Computed values

Crystal  System  Functional  Remark  Result
amorphous Si3N4 surface with 4.3 NH2 nm⁻² and 4.3 NH nm⁻²  reaction N-H* + Hf(NMe2)4 → N-Hf(NMe2)3* + HNMe2 (Hf(NMe2)4 = tetrakis(dimethylamido)hafnium) at a full inhibitor layer of 2,2,6,6-tetramethyl-3,5-heptanedione (enol) (bound by Hthd + NH2* → C11H19O2* + NH3; 1.7 per nm²), in-plane cell area 1.16 nm², pressure of the gas 10 Pa  transition-state theory on optB88-vdW//r²SCAN+rVV10  not checked against measurements; from a constrained structure, not a true saddle; its edge-sharing tetrahedra may be unusually reactive; one patch of a glass that a learned potential made; the final products' energy is unknown; the slab has a lower form; with estimated vibrations  log10 of the site-normalised net rate (s⁻¹) at 150 °C, parallel reactions not considered -71.9; log10 of the site-normalised net rate (s⁻¹) at 250 °C, parallel reactions not considered -59.5; log10 of the site-normalised net rate (s⁻¹) at 350 °C, parallel reactions not considered -51.0
methylated amorphous SiO2 (a model of SiOCH), with 2.8 Si-CH3 and 1.4 OH per nm², carrying the product of Ru(chd)(CO)3 → Ru(chd)(CO)2* + CO  reaction Ru(chd)(CO)2* + H2 → Ru(chd)(CO)2(H2) (which leaves the surface), in-plane cell area 1.45 nm², pressure of the gas 10 Pa  transition-state theory on rev-vdW-DF2//r²SCAN+rVV10  not checked against measurements; one patch of a glass that a learned potential made; the slab may have a lower form  log10 of the site-normalised net rate (s⁻¹) at 150 °C, parallel reactions not considered 1.2; log10 of the site-normalised net rate (s⁻¹) at 250 °C, parallel reactions not considered 1.9; log10 of the site-normalised net rate (s⁻¹) at 350 °C, parallel reactions not considered 2.4; log10 of the site-normalised net rate (s⁻¹) at 450 °C, parallel reactions not considered 2.7
clean W(110)  reaction HfCl4 → HfCl3* + Cl* at a full inhibitor layer of dichlorodimethylsilane (bound by SiMe2Cl2 → SiC2H6* + 2 Cl*; 2.0 per nm²), less one molecule per cell,, in-plane cell area 1.48 nm², pressure of the gas 10 Pa  transition-state theory on optB88-vdW//r²SCAN+rVV10  not checked against measurements; from a constrained structure, not a true saddle; the inhibitors move aside, over an unknown barrier; the product can fall back, so it assumes a further step that takes 1 s; with estimated vibrations  log10 of the site-normalised net rate (s⁻¹) at 150 °C, parallel reactions not considered -2.7; log10 of the site-normalised net rate (s⁻¹) at 250 °C, parallel reactions not considered -2.1; log10 of the site-normalised net rate (s⁻¹) at 350 °C, parallel reactions not considered -1.6
amorphous InGaZnO4 with 6.9 OH per nm²  reaction Ru(tmm)(CO)3 → Ru(tmm)(CO)2* + CO (Ru(tmm)(CO)3 = tricarbonyl(trimethylenemethane)ruthenium) at a full inhibitor layer of (dimethylamino)trimethylsilane (bound by SiMe3(NMe2) + H* → SiC3H9* + C2H7N; 3.4 per nm²), less one molecule per cell,, 1.16 nm² cell, gas at 10 Pa  transition-state theory on optB88-vdW//r²SCAN+rVV10  not checked against measurements; from a constrained structure, not a true saddle; one patch of a glass that a learned potential made; the slab has a lower form; with estimated vibrations  log10 of the site-normalised net rate (s⁻¹) at 150 °C, parallel reactions not considered -21.0; log10 of the site-normalised net rate (s⁻¹) at 250 °C, parallel reactions not considered -17.1; log10 of the site-normalised net rate (s⁻¹) at 350 °C, parallel reactions not considered -14.4
bare TiN(100) surface  reaction WCl5 → WCl4* + Cl* at a full inhibitor layer of acetic acid (bound by AcOH → C2H3O2* + ½ H2; 5.6 per nm²), in-plane cell area 1.78 nm², pressure of the gas 10 Pa  transition-state theory on optB88-vdW//r²SCAN+rVV10  not checked against measurements; a higher saddle may lie on the way; a product has no bond to the surface, and might desorb; each molecule is taken to wait as the bound ion; the adsorbed precursor is ionized, so this holds only at about one per cell; the product can fall back, so it assumes a further step that takes 1 s; with estimated vibrations  log10 of the site-normalised net rate (s⁻¹) at 250 °C, parallel reactions not considered -27.9; log10 of the site-normalised net rate (s⁻¹) at 400 °C, parallel reactions not considered -25.0; log10 of the site-normalised net rate (s⁻¹) at 550 °C, parallel reactions not considered -23.2
a-Ta2O5 (4.7 OH/nm²)  reaction Ru(dmbd)(CO)3 → Ru(dmbd)(CO)2* + CO (Ru(dmbd)(CO)3 = tricarbonyl(2,3-dimethylbutadiene)ruthenium), in-plane cell area 1.27 nm², pressure of the gas 10 Pa  transition-state theory on r²SCAN+rVV10  this method missed its lab check on sticking probabilities; one patch of a glass that a learned potential made; other bonds change too; the slab has a lower form  log10 of the site-normalised net rate (s⁻¹) at 150 °C, parallel reactions not considered -8.9; log10 of the site-normalised net rate (s⁻¹) at 250 °C, parallel reactions not considered -7.4; log10 of the site-normalised net rate (s⁻¹) at 350 °C, parallel reactions not considered -6.3; log10 of the site-normalised net rate (s⁻¹) at 450 °C, parallel reactions not considered -5.5
a-Al2O3 (7.2 OH/nm²)  reaction CH3O3S* + H2 → MeSO3H + H* at a full inhibitor layer of methanesulfonic acid (bound by MeSO3H + OH* → CH3SO3* + H2O; 3.6 per nm²), in-plane cell area 1.11 nm², pressure of the gas 10 Pa  transition-state theory on r²SCAN+rVV10  this method missed its lab check on layers' densities and losses; a lower path may exist; one patch of a glass that a learned potential made; the loss may only thin the layer; the reference surface relaxed to a lower form; the slab has a lower form  log10 of the site-normalised net rate (s⁻¹) at 150 °C, parallel reactions not considered -24.9; log10 of the site-normalised net rate (s⁻¹) at 250 °C, parallel reactions not considered -18.7; log10 of the site-normalised net rate (s⁻¹) at 350 °C, parallel reactions not considered -14.7; log10 of the site-normalised net rate (s⁻¹) at 450 °C, parallel reactions not considered -12.1
clean Cu(111)  reaction Ru(dmbd)(CO)3 → Ru(CO)3* + dmbd* (Ru(dmbd)(CO)3 = tricarbonyl(2,3-dimethylbutadiene)ruthenium) at a full inhibitor layer of butylphosphonic acid (bound by BuPO3H2 → PC4H10O3* + ½ H2; 5.4 per nm²), less one molecule per cell,, in-plane cell area 1.48 nm², pressure of the gas 10 Pa  transition-state theory on r²SCAN+rVV10  not checked against measurements; a surface atom is drawn up, over an unknown barrier; from a constrained structure, not a true saddle; the final products' energy is unknown; the inhibitors move aside, over an unknown barrier; the reference layer relaxed to a lower form; with estimated vibrations  log10 of the site-normalised net rate (s⁻¹) at 150 °C, parallel reactions not considered -46.6; log10 of the site-normalised net rate (s⁻¹) at 250 °C, parallel reactions not considered -38.4; log10 of the site-normalised net rate (s⁻¹) at 350 °C, parallel reactions not considered -32.8
clean Ru(0001)  reaction [C7H5O]* + Ru(tmm)(CO)3 → [C7H5O]Ru(tmm)(CO)2* + CO (Ru(tmm)(CO)3 = tricarbonyl(trimethylenemethane)ruthenium) at a full inhibitor layer of benzaldehyde (bound by benzaldehyde → C7H5O* + ½ H2; 2.5 per nm²), in-plane cell area 1.57 nm², pressure of the gas 10 Pa  transition-state theory on rev-vdW-DF2//r²SCAN+rVV10  not checked against measurements; an unconfirmed saddle; with estimated vibrations  log10 of the site-normalised net rate (s⁻¹) at 150 °C, parallel reactions not considered -14.9; log10 of the site-normalised net rate (s⁻¹) at 250 °C, parallel reactions not considered -12.3; log10 of the site-normalised net rate (s⁻¹) at 350 °C, parallel reactions not considered -10.5
Si0.5Ge0.5(100)-2×1 surface with one hydrogen atom bonded to each end of every dimer  reaction AsH3 → AsH2* + H* (opening one of the surface's Si-Ge bonds), in-plane cell area 1.22 nm², pressure of the gas 10 Pa  transition-state theory on HSE06-D3(BJ)//r²SCAN+rVV10  r2SCAN+rVV10 missed its lab check on sticking probabilities; one random arrangement of the alloy  log10 of the site-normalised net rate (s⁻¹) at 150 °C, parallel reactions not considered -16.2; log10 of the site-normalised net rate (s⁻¹) at 250 °C, parallel reactions not considered -12.9; log10 of the site-normalised net rate (s⁻¹) at 350 °C, parallel reactions not considered -10.6; log10 of the site-normalised net rate (s⁻¹) at 450 °C, parallel reactions not considered -9.0
clean Mo(110)  reaction [C5H7O2]* + Mo(NMe2)4 → NMe2* + [C5H7O2]Mo(NMe2)3* (Mo(NMe2)4 = tetrakis(dimethylamido)molybdenum) at a full inhibitor layer of acetylacetone (enol) (bound by Hacac → C5H7O2* + ½ H2; 3.3 per nm²), in-plane cell area 1.54 nm², pressure of the gas 10 Pa  transition-state theory on rev-vdW-DF2//r²SCAN+rVV10  not checked against measurements; from a constrained structure, not a true saddle; the final products' energy is unknown; with estimated vibrations  log10 of the site-normalised net rate (s⁻¹) at 150 °C, parallel reactions not considered -53.6; log10 of the site-normalised net rate (s⁻¹) at 250 °C, parallel reactions not considered -44.4; log10 of the site-normalised net rate (s⁻¹) at 350 °C, parallel reactions not considered -38.1
clean Pt(111)  reaction RuCpEt(CO)2 → Ru(C5H5)(CO)2* + Et* (RuCpEt(CO)2 = dicarbonyl(cyclopentadienyl)(ethyl)ruthenium), in-plane cell area 1.07 nm², pressure of the gas 10 Pa  transition-state theory on rev-vdW-DF2//r²SCAN+rVV10  this method missed its lab check on sticking probabilities; a lower path may exist; its electronic state is in doubt; with estimated vibrations  log10 of the site-normalised net rate (s⁻¹) at 150 °C, parallel reactions not considered 1.9; log10 of the site-normalised net rate (s⁻¹) at 250 °C, parallel reactions not considered 3.8; log10 of the site-normalised net rate (s⁻¹) at 350 °C, parallel reactions not considered 4.1; log10 of the site-normalised net rate (s⁻¹) at 450 °C, parallel reactions not considered 4.1
model native oxide of Cu: Cu2O(100), bridging OH coverage 5.6 per nm²  reaction HfCp2Me2 → Hf(C5H5)2Me* + Me* (with one of the surface's OH pulled off it and onto the Hf in the product's settled form, so that the unit has no bond to the surface; HfCp2Me2 = bis(cyclopentadienyl)dimethylhafnium), in-plane cell area 1.43 nm², pressure of the gas 10 Pa  transition-state theory on rev-vdW-DF2//r²SCAN+rVV10  this method missed its lab check on sticking probabilities; a product has no bond to the surface, and might desorb; the product can fall back, so it assumes a further step that takes 1 s; with estimated vibrations  log10 of the site-normalised net rate (s⁻¹) at 150 °C, parallel reactions not considered -6.5; log10 of the site-normalised net rate (s⁻¹) at 250 °C, parallel reactions not considered -5.8; log10 of the site-normalised net rate (s⁻¹) at 350 °C, parallel reactions not considered -5.2; log10 of the site-normalised net rate (s⁻¹) at 450 °C, parallel reactions not considered -4.9
a-HfO2 (6.7 OH/nm²)  reaction Ru(tmm)(CO)3 → Ru(tmm)(CO)2* + CO (Ru(tmm)(CO)3 = tricarbonyl(trimethylenemethane)ruthenium) at a full inhibitor layer of acetylacetone (enol) (bound by Hacac + OH* → C5H7O2* + H2O; 3.3 per nm²), less one molecule per cell,, in-plane cell area 1.19 nm², pressure of the gas 10 Pa  transition-state theory on rev-vdW-DF2//r²SCAN+rVV10  not checked against measurements; from a constrained structure, not a true saddle; one patch of a glass that a learned potential made; with estimated vibrations  log10 of the site-normalised net rate (s⁻¹) at 150 °C, parallel reactions not considered -25.5; log10 of the site-normalised net rate (s⁻¹) at 250 °C, parallel reactions not considered -20.8; log10 of the site-normalised net rate (s⁻¹) at 350 °C, parallel reactions not considered -17.5
amorphous MoO3 with 4.1 OH per nm² (a model of molybdenum's native oxide)  reaction O-[C3H9Si]* + HfCl4 → O-HfCl3* + [C3H9Si]Cl at a full inhibitor layer of (dimethylamino)trimethylsilane (bound by SiMe3(NMe2) + H* → SiC3H9* + C2H7N; 2.7 per nm²), 1.46 nm² cell, gas at 10 Pa  transition-state theory on HSE06-D3(BJ)//r²SCAN+rVV10  not checked against measurements; an unconfirmed saddle; one patch of a glass that a learned potential made; with estimated vibrations  log10 of the site-normalised net rate (s⁻¹) at 150 °C, parallel reactions not considered -9.4; log10 of the site-normalised net rate (s⁻¹) at 250 °C, parallel reactions not considered -7.8; log10 of the site-normalised net rate (s⁻¹) at 350 °C, parallel reactions not considered -6.7
amorphous TiO2 with 4.1 OH per nm²  reaction Ru(EtCp)(NC4H4) → RuC11H13N(H)* (in which the surface's O-H bond parts, with what it took from the surface in brackets; Ru(EtCp)(NC4H4) = (ethylcyclopentadienyl)(pyrrolyl)ruthenium), 1.46 nm² cell, gas at 10 Pa  transition-state theory on optB88-vdW//r²SCAN+rVV10  r2SCAN+rVV10 missed its lab check on sticking probabilities; no saddle was found; one patch of a glass that a learned potential made; the product can fall back, so it assumes a further step that takes 1 s  log10 of the site-normalised net rate (s⁻¹) at 150 °C, parallel reactions not considered 1.5; log10 of the site-normalised net rate (s⁻¹) at 250 °C, parallel reactions not considered 1.2; log10 of the site-normalised net rate (s⁻¹) at 350 °C, parallel reactions not considered 0.1; log10 of the site-normalised net rate (s⁻¹) at 450 °C, parallel reactions not considered -1.9